Computed values

At the ωB97X-D3(BJ) level, the pre-reactive complex of the abstraction RuCl2(CO)3 + H → RuCl(CO)3 + HCl in the gas phase (doublet) shows a Ru-Cl internuclear distance for the bond broken in going from reactants to products of 2.31 Å, a Ru-Cl Mayer bond order (bond broken by the reaction) of 1.01, a d(H–Cl) for the bond formed by the reaction of 2.80 Å and a Mayer bond order (MBO) of the H–Cl bond created during the reaction of 0.00.
According to ωB97X-D3(BJ), the RuCl(CO)3 + SiH3Cl abstraction channel of the gas-phase RuCl2(CO)3 + SiH3 reaction has a Ru–Cl bond distance (reacting bond, first reactant) of 2.31 Å, a MBO of the reacting Ru–Cl bond in reactant 1 of 0.95 and a net charge on the Ru atom in reactant 1 by Hirshfeld partitioning of 0.39 e.
According to ωB97X-D3(BJ), gaseous RuCl4⁻ (quartet, anion of: ruthenium tetrachloride) has a central atom–ligand distance d(Ru–Cl) of 2.279 Å, a Cl-Ru-Cl bond angle (min.) of 90 deg and a ∠(Cl–Ru–Cl)_max of 179 deg.
At the ωB97X-D3(BJ) level, gaseous RuCl3Br (name: bromotrichlororuthenium) (remark: a ground state's spin is unsure) shows a central atom–ligand distance d(Ru–Cl) of 2.162 Å, a r(Ru-Br) of 2.299 Å, a bond angle ∠(Br–Ru–Cl) of 108 deg and an angle Cl-Ru-Cl of 111 deg.
According to ωB97X-D3(BJ), the post-reaction complex of the ligand exchange RuCl2(CO)3 + AlH3 → RuHCl(CO)3 + AlH2Cl in the gas phase (singlet) has a Ru-Cl internuclear distance for the bond broken in going from reactants to products of 4.15 Å, a Ru-Cl Mayer bond order (bond broken by the reaction) of 0.00, an Al-H internuclear distance for the bond broken in going from reactants to products of 2.62 Å, an Al-H Mayer bond order (bond broken by the reaction) of 0.05, a d(Ru–H) for the bond formed by the reaction of 1.62 Å and a Mayer bond order (MBO) of the Ru–H bond created during the reaction of 0.84.